Relaxed structures from a DFT study of B on Ga's site at the As core of the 90° Shockley partial in GaAs (F-43m)

They can include metastable forms and reference structures, such as a clean host or a free molecule. Learned potentials proposed many of the starting structures, and made any amorphous part.

The defect in the dipole's cell (As288BGa287, charge -3, net moment 1 μB), relaxed in r2SCAN:
576
Lattice="19.6274 -19.6999 0.0151 21.968 19.6999 -0.0305 0 0 16.0337" pbc="T T T"
As 10.973 -10.289 0.01
As 20.322 -6.989 0
Ga 8.599 -6.122 0.01
As 8.507 -3.663 0.012
As 22.765 -3.698 -0.003
Ga 3.812 -2.866 0.01
Ga 31.928 -2.931 0.022
As 18.528 -0.432 -0.005
Ga 35.801 0.197 0.01
Ga 1.125 0.409 0.018
As 21.131 2.867 -0.009
As 28.095 2.856 -0.004
Ga 30.506 3.614 0.034
Ga 16.639 3.749 -0.008
Ga 23.464 3.701 -0.007
As 30.565 6.103 0.013
As 16.709 6.183 -0.007
As 23.577 6.159 -0.01
Ga 32.919 6.904 -0.011
Ga 19.002 6.993 -0.011
Ga 25.908 6.978 -0.004
As 19.023 9.438 -0.011
As 25.944 9.44 -0.01
Ga 14.433 10.218 0.003
Ga 21.321 10.264 -0.017
Ga 28.272 10.26 -0.002
As 14.408 12.645 0.03
As 21.284 12.714 -0.02
As 28.247 12.726 -0.015
Ga 23.583 13.542 -0.022
As 23.479 15.995 -0.027
As 32.267 -0.548 0.13
As 3.467 -0.414 0.074
Ga 7.915 0.401 0.051
Ga 13.886 0.619 0.266
Ga 11.642 0.614 1.301
As 12.243 -3.576 1.847
Ga 12.18 -6.063 1.936
Ga 35.124 -2.881 1.938
As 28.748 -0.457 1.938
As 10.964 2.937 1.889
Ga 8.702 7.028 1.937
As 19.97 15.975 1.941
As 16.953 -16.843 1.999
Ga 19.253 -16.003 2.006
As 19.156 -13.546 2.005
As 26.044 -13.498 1.981
Ga 14.448 -12.781 2.008
Ga 21.461 -12.721 2.002
As 14.459 -10.288 2.001
As 21.437 -10.264 2
As 28.312 -10.242 1.976
Ga 16.791 -9.451 2.008
Ga 30.623 -9.479 1.986
Ga 9.817 -9.409 2.018
Ga 23.74 -9.428 1.998
As 30.622 -7.058 1.985
As 16.839 -6.979 2.013
As 23.778 -6.978 1.996
As 9.83 -6.91 2.008
Ga 19.177 -6.162 2.007
Ga 26.088 -6.16 1.986
Ga 32.898 -6.22 2.049
As 5.028 -3.668 2.022
As 19.308 -3.701 2.015
As 26.202 -3.711 1.978
Ga 21.647 -2.863 2.003
Ga 28.52 -2.908 1.963
Ga 14.688 -2.817 1.975
As 34.654 -0.508 2.009
As 21.918 -0.41 2.014
Ga 17.498 0.403 2.028
Ga 24.253 0.432 1.993
Ga 39.302 0.405 1.971
As 31.689 2.723 2.039
As 4.235 2.874 1.996
As 17.71 2.862 1.997
As 24.603 2.877 2.003
Ga 34.14 3.478 1.98
Ga 20.013 3.695 2.001
Ga 26.977 3.684 2.013
Ga 6.487 3.76 1.956
Ga 13.207 3.828 1.96
As 34.094 6.013 1.98
As 13.266 6.247 1.988
As 20.124 6.152 1.994
As 27.069 6.153 2.004
Ga 29.426 6.941 2.027
Ga 15.573 6.991 1.995
Ga 22.434 6.986 1.995
As 15.582 9.423 2.001
As 22.471 9.443 1.991
As 29.456 9.432 2.004
Ga 17.862 10.271 1.979
Ga 24.785 10.274 1.993
As 17.82 12.72 1.963
As 24.762 12.734 1.988
Ga 20.11 13.531 1.977
Ga 27.079 13.571 1.992
Ga 22.256 16.811 1.957
As 21.991 19.269 1.979
As 32.881 -3.797 2.093
Ga 7.348 -2.792 2.06
As 15.207 -0.404 2.056
Ga 31.117 0.277 2.117
Ga 4.66 0.425 2.062
As 7.043 -0.336 2.198
As 11.752 -0.363 3.628
Ga 11.192 -2.755 3.908
Ga 27.682 0.379 3.933
Ga 35.929 0.361 3.853
As 14.277 2.872 3.949
Ga 9.852 3.811 3.919
As 9.843 6.243 3.933
As 20.425 -16.829 4.014
Ga 22.716 -15.998 4.016
As 15.677 -13.553 4.009
As 22.612 -13.545 4.008
Ga 17.991 -12.726 4.01
Ga 24.903 -12.716 4
As 10.981 -10.287 4.014
As 17.972 -10.264 4.008
As 24.868 -10.269 4
Ga 27.165 -9.461 3.987
Ga 13.302 -9.408 3.996
Ga 20.29 -9.442 4.005
As 20.336 -6.984 4.005
As 27.172 -7.03 3.993
As 13.325 -6.912 3.977
Ga 29.483 -6.302 3.986
Ga 15.682 -6.12 4.016
Ga 22.652 -6.15 4
Ga 8.675 -6.01 4.02
As 29.494 -3.894 3.969
As 36.248 -3.758 3.96
As 15.781 -3.651 4.028
As 22.784 -3.696 3.998
As 8.7 -3.499 4.027
Ga 3.774 -2.876 4.008
Ga 18.166 -2.858 4.019
Ga 25.108 -2.87 3.985
As 3.459 -0.419 4.015
As 25.358 -0.419 3.991
As 38.261 -0.438 3.99
Ga 1.14 0.417 3.998
Ga 14.05 0.395 4.042
Ga 20.841 0.42 4.047
As 28.145 2.819 4.011
As 35.438 2.807 3.987
As 21.137 2.873 4.009
As 7.569 3.003 3.986
Ga 16.574 3.681 3.992
Ga 23.47 3.708 4.005
Ga 37.738 3.683 3.976
As 16.678 6.134 3.995
As 30.596 6.063 4.036
As 23.585 6.171 4
Ga 32.941 6.907 3.986
Ga 12.135 7.032 3.991
Ga 18.974 6.973 3.991
Ga 25.918 6.998 4.001
As 19.003 9.427 3.982
As 12.131 9.457 3.993
As 25.964 9.467 3.996
Ga 14.439 10.225 4.003
Ga 21.303 10.256 3.99
Ga 28.299 10.305 3.997
As 14.425 12.651 4.013
As 21.269 12.709 3.983
As 28.305 12.79 3.991
Ga 16.697 13.508 3.989
Ga 23.567 13.538 3.985
As 23.443 15.989 3.971
Ga 18.871 16.805 3.976
Ga 31.726 -3.02 4.117
As 18.501 -0.412 4.085
Ga 30.59 3.553 4.059
Ga 8.074 0.614 4.285
As 31.239 -0.62 4.553
Ga 10.311 0.606 5.324
As 28.962 -0.591 5.769
As 34.912 -0.465 5.882
As 10.936 2.931 5.9
As 16.962 -16.832 6.024
Ga 19.263 -16.002 6.025
As 19.16 -13.543 6.02
As 26.039 -13.497 6.02
Ga 14.502 -12.722 6.013
Ga 21.465 -12.721 6.017
As 21.436 -10.264 6.013
As 14.485 -10.248 6.001
As 28.312 -10.247 5.992
Ga 30.615 -9.46 6.015
Ga 9.821 -9.413 6.018
Ga 16.815 -9.433 6.011
Ga 23.739 -9.432 6.004
As 16.861 -6.971 6.006
As 23.774 -6.982 6.007
As 30.616 -7.034 6.016
As 9.831 -6.914 6.021
Ga 32.92 -6.272 6.038
Ga 19.197 -6.156 6.01
Ga 26.084 -6.178 6.001
Ga 12.177 -6.064 6.001
As 4.988 -3.694 6.011
As 19.335 -3.7 6.008
As 26.173 -3.733 6.001
As 12.23 -3.573 6
Ga 28.483 -2.984 5.962
Ga 21.679 -2.865 6.01
Ga 35.117 -2.929 5.982
Ga 7.3 -2.813 6.009
As 21.992 -0.417 6.024
Ga 24.322 0.429 6.014
Ga 39.35 0.42 5.985
As 4.223 2.879 6.013
As 17.683 2.862 6.006
As 24.619 2.88 6.004
Ga 13.226 3.723 5.963
Ga 19.997 3.696 6.002
Ga 26.986 3.688 5.988
Ga 34.251 3.652 6.009
Ga 6.488 3.761 6.015
As 34.154 6.127 5.999
As 13.251 6.173 5.982
As 20.11 6.158 6.001
As 27.076 6.157 6
Ga 8.705 7.015 5.956
Ga 15.552 6.965 5.995
Ga 22.423 6.985 5.998
Ga 29.428 6.958 6.01
As 15.576 9.402 6
As 22.46 9.442 5.997
As 29.456 9.443 6
Ga 17.868 10.234 5.994
Ga 24.775 10.268 5.995
As 17.843 12.674 5.986
As 24.745 12.725 5.992
Ga 20.123 13.526 5.993
Ga 27.061 13.554 5.987
As 20.022 15.975 5.988
Ga 22.297 16.819 5.993
As 22.052 19.283 6.001
As 32.898 -3.848 6.07
Ga 14.641 -2.787 6.054
As 6.757 -0.399 6.09
Ga 4.476 0.415 6.057
Ga 17.311 0.416 6.077
As 31.919 2.787 6.081
As 14.919 -0.334 6.197
Ga 32.64 0.389 6.275
As 10.201 -0.387 7.632
Ga 10.815 -2.778 7.906
Ga 27.953 0.407 7.928
Ga 35.959 0.354 7.896
Ga 9.866 3.78 7.921
As 20.423 -16.828 8.039
Ga 22.711 -15.995 8.032
As 15.672 -13.549 8.026
As 22.619 -13.536 8.024
Ga 17.99 -12.722 8.027
Ga 24.901 -12.67 8.013
As 10.984 -10.273 8.03
As 17.97 -10.257 8.022
As 24.882 -10.226 8.011
Ga 13.314 -9.432 8.01
Ga 20.291 -9.436 8.02
Ga 27.188 -9.417 7.997
As 13.358 -6.953 7.986
As 20.338 -6.975 8.02
As 27.219 -6.972 8.008
Ga 29.528 -6.175 8.021
Ga 8.598 -6.122 8.025
Ga 15.707 -6.148 8.013
Ga 22.661 -6.145 8.017
As 36.244 -3.793 8.013
As 8.504 -3.663 8.027
As 15.838 -3.689 8.008
As 22.801 -3.687 8.019
As 29.595 -3.725 8.013
Ga 3.801 -2.867 8.038
Ga 18.202 -2.873 8.015
Ga 25.137 -2.853 8.016
As 18.535 -0.427 8.015
As 25.532 -0.413 7.957
As 38.268 -0.447 7.983
Ga 20.86 0.419 8.005
As 35.437 2.796 8.02
As 7.623 2.883 7.995
As 21.132 2.872 8.004
As 28.19 2.859 7.969
As 14.351 3.003 8.001
Ga 30.606 3.608 8.036
Ga 23.465 3.706 7.999
Ga 37.741 3.684 8.012
Ga 16.633 3.754 8.008
As 30.6 6.101 8.007
As 9.836 6.215 7.956
As 16.705 6.188 8.005
As 23.575 6.164 8.001
Ga 32.945 6.926 8.009
Ga 12.133 6.999 7.985
Ga 18.995 7.006 8.008
Ga 25.907 6.98 7.999
As 12.13 9.43 7.995
As 25.942 9.443 7.999
As 19.014 9.453 8.012
Ga 14.438 10.2 8.005
Ga 21.315 10.27 8.004
Ga 28.27 10.266 8.001
As 14.425 12.625 8.021
As 21.278 12.72 8.005
As 28.245 12.731 7.995
Ga 16.701 13.475 7.99
Ga 23.579 13.546 8.002
As 23.463 15.998 8.011
Ga 18.862 16.789 7.996
Ga 31.923 -3.016 8.135
As 3.479 -0.413 8.11
Ga 1.146 0.416 8.068
Ga 7.911 0.4 8.071
Ga 13.88 0.621 8.284
As 32.478 -0.629 8.54
Ga 11.639 0.613 9.319
As 34.739 -0.647 9.747
As 12.243 -3.574 9.863
As 10.963 2.936 9.907
As 16.955 -16.842 10.047
Ga 19.257 -16.001 10.044
As 19.157 -13.544 10.032
As 26.044 -13.496 10.002
Ga 14.453 -12.776 10.033
Ga 21.464 -12.717 10.027
As 14.463 -10.284 10.023
As 21.443 -10.259 10.022
As 28.307 -10.24 9.999
Ga 30.612 -9.472 10.013
Ga 9.819 -9.404 10.035
Ga 16.794 -9.448 10.028
Ga 23.748 -9.419 10.021
As 16.845 -6.975 10.032
As 23.795 -6.967 10.02
As 30.611 -7.046 10.024
As 9.831 -6.906 10.025
Ga 19.184 -6.157 10.025
Ga 12.18 -6.06 9.955
Ga 26.107 -6.142 10.016
As 5.029 -3.67 10.041
As 19.321 -3.696 10.03
As 26.24 -3.69 10.024
Ga 21.665 -2.857 10.017
Ga 14.687 -2.815 9.991
As 21.982 -0.408 10.005
As 28.873 -0.441 10.014
Ga 17.495 0.408 10.041
Ga 24.351 0.423 9.967
Ga 39.275 0.404 10.021
As 4.237 2.875 10.019
As 17.709 2.867 10.011
As 24.623 2.876 9.991
Ga 34.125 3.498 10.034
Ga 20.012 3.7 10.012
Ga 26.994 3.675 9.988
Ga 6.488 3.762 9.976
Ga 13.205 3.826 9.979
As 34.098 6.026 10.012
As 27.077 6.148 9.993
As 13.266 6.245 10.008
As 20.122 6.157 10.008
Ga 8.7 7.029 9.957
Ga 15.574 6.987 10.011
Ga 22.433 6.987 10.008
Ga 29.426 6.959 10.009
As 15.583 9.416 10.015
As 22.47 9.444 10.007
As 29.455 9.444 10.002
Ga 17.862 10.267 10.022
Ga 24.786 10.272 10.006
As 17.818 12.717 10.032
As 24.762 12.732 10.006
Ga 20.108 13.53 10.009
Ga 27.08 13.569 10.009
As 19.963 15.974 10.036
Ga 22.251 16.812 10.017
As 21.972 19.27 10.013
Ga 32.922 -6.335 10.065
As 32.898 -3.937 10.134
Ga 35.124 -3.052 10.069
Ga 28.569 -2.888 10.05
Ga 7.349 -2.793 10.077
As 15.206 -0.403 10.07
Ga 4.665 0.426 10.094
As 31.677 2.783 10.089
As 7.046 -0.337 10.221
Ga 31.185 0.356 10.343
As 11.754 -0.363 11.646
Ga 11.193 -2.754 11.924
Ga 9.853 3.811 11.937
As 20.434 -16.828 12.04
Ga 22.724 -15.991 12.039
As 15.634 -13.611 12.034
As 22.62 -13.536 12.029
Ga 17.958 -12.758 12.033
Ga 24.912 -12.698 12.021
As 10.978 -10.286 12.035
As 17.957 -10.289 12.027
As 24.888 -10.246 12.021
Ga 20.279 -9.454 12.025
Ga 13.297 -9.412 12.019
Ga 27.187 -9.419 12.011
As 20.334 -6.992 12.022
As 27.217 -6.977 12.021
As 13.324 -6.915 11.995
Ga 29.526 -6.183 12.032
Ga 15.679 -6.122 12.033
Ga 22.652 -6.148 12.019
Ga 8.677 -6.01 12.037
As 15.78 -3.653 12.042
As 22.79 -3.693 12.016
As 8.704 -3.5 12.043
Ga 3.784 -2.877 12.032
Ga 18.165 -2.857 12.028
Ga 25.117 -2.857 12.017
As 3.449 -0.421 12.038
As 25.397 -0.407 12
As 38.081 -0.448 11.959
Ga 35.605 0.197 12.021
Ga 1.123 0.413 12.028
Ga 20.86 0.417 12.032
Ga 27.731 0.425 11.995
As 35.333 2.689 12.045
As 14.279 2.871 11.966
As 21.144 2.87 12.011
As 28.11 2.868 12.016
As 7.572 3.002 12.004
Ga 37.666 3.607 12.016
Ga 16.576 3.683 12.009
Ga 23.48 3.701 12.004
As 16.679 6.136 12.015
As 30.565 6.133 12.033
As 9.844 6.242 11.951
As 23.591 6.164 12.006
Ga 32.927 6.908 12.015
Ga 12.134 7.03 12.009
Ga 18.977 6.966 12.012
Ga 25.924 6.987 12.003
As 19.008 9.418 12.012
As 12.132 9.454 12.01
As 25.967 9.458 12.004
Ga 14.447 10.191 12.029
Ga 21.308 10.251 12.011
Ga 28.3 10.3 12.009
As 21.271 12.703 12.009
As 28.308 12.785 12.005
Ga 23.57 13.531 12.007
As 23.459 15.984 12.003
As 29.636 -3.749 12.061
Ga 31.936 -2.92 12.149
As 18.512 -0.412 12.085
Ga 14.052 0.395 12.058
Ga 30.509 3.659 12.075
As 14.432 12.604 12.051
Ga 16.67 13.53 12.053
Ga 18.785 16.811 12.051
As 36.126 -3.72 12.253
As 32.354 -0.541 12.251
Ga 8.08 0.614 12.305
Ga 10.315 0.606 13.342
As 10.939 2.931 13.917
As 16.94 -16.859 14.037
Ga 19.245 -16.014 14.038
As 19.147 -13.556 14.036
As 26.049 -13.488 14.036
Ga 14.436 -12.793 14.032
Ga 21.455 -12.725 14.033
As 14.455 -10.298 14.017
As 21.434 -10.266 14.029
As 28.329 -10.228 14.008
Ga 16.788 -9.464 14.027
Ga 9.817 -9.412 14.038
Ga 23.739 -9.424 14.02
Ga 30.633 -9.428 14.025
As 16.845 -6.994 14.021
As 23.78 -6.972 14.024
As 30.654 -6.994 14.031
As 9.83 -6.914 14.038
Ga 19.181 -6.169 14.023
Ga 12.176 -6.064 14.018
Ga 26.091 -6.146 14.02
As 5.003 -3.7 14.026
As 19.319 -3.711 14.019
As 26.203 -3.697 14.025
As 12.231 -3.573 14.016
B 35.126 -3.041 14.04
Ga 21.66 -2.871 14.018
Ga 28.517 -2.881 14.032
Ga 7.309 -2.814 14.026
As 21.969 -0.421 14.023
As 28.781 -0.438 14.008
Ga 24.289 0.432 14.005
Ga 39.227 0.382 13.979
As 4.234 2.882 14.029
As 17.689 2.86 14.02
As 24.6 2.881 14.018
Ga 34.062 3.485 14.038
Ga 13.229 3.721 13.98
Ga 20.008 3.685 14.014
Ga 26.958 3.701 14.022
Ga 6.496 3.768 14.031
As 34.077 6.016 14.017
As 20.119 6.146 14.015
As 13.255 6.17 13.997
As 27.064 6.166 14.019
Ga 8.713 7.03 13.971
Ga 15.555 6.962 14.021
Ga 22.433 6.973 14.012
Ga 29.412 6.972 14.039
As 15.577 9.398 14.036
As 22.469 9.431 14.012
As 29.45 9.452 14.023
Ga 17.867 10.23 14.018
Ga 24.784 10.256 14.01
As 17.834 12.671 14.021
As 24.754 12.714 14.007
Ga 20.112 13.526 14.012
Ga 27.068 13.545 14.004
As 20.017 15.975 14.005
Ga 22.289 16.823 14.006
As 21.975 19.279 13.999
Ga 32.964 -6.225 14.061
As 33.152 -3.803 14.09
Ga 14.642 -2.787 14.068
As 34.847 -0.936 14.06
As 6.76 -0.402 14.105
Ga 4.481 0.416 14.069
Ga 17.319 0.414 14.084
As 31.629 2.738 14.067
As 14.925 -0.335 14.21
Ga 31.148 0.258 14.164
As 10.205 -0.387 15.648
As 36.116 -3.716 15.824
Ga 10.818 -2.778 15.924
Ga 9.868 3.782 15.936
As 20.424 -16.832 16.042
Ga 22.711 -15.998 16.041
As 15.64 -13.594 16.036
As 22.618 -13.539 16.035
Ga 17.961 -12.748 16.039
Ga 24.899 -12.673 16.026
As 17.953 -10.279 16.035
As 24.88 -10.231 16.024
Ga 13.303 -9.445 16.022
Ga 20.275 -9.45 16.032
Ga 27.184 -9.422 16.009
As 13.352 -6.964 16
As 27.211 -6.982 16.017
Ga 15.7 -6.155 16.027
Ga 22.641 -6.155 16.028
Ga 29.516 -6.186 16.025
As 29.628 -3.756 16.005
As 15.833 -3.695 16.023
Ga 18.195 -2.878 16.029
Ga 25.088 -2.861 16.021
As 25.35 -0.41 16.022
As 38.192 -0.45 16.014
Ga 20.849 0.417 16.016
Ga 27.681 0.416 15.984
As 35.368 2.685 15.991
As 7.627 2.884 16.011
As 14.355 3.002 16.017
Ga 37.669 3.628 16.003
As 9.839 6.217 15.969
Ga 12.135 6.999 15.995
As 12.134 9.429 16.002
Ga 16.66 13.539 15.985
Ga 18.783 16.8 15.96
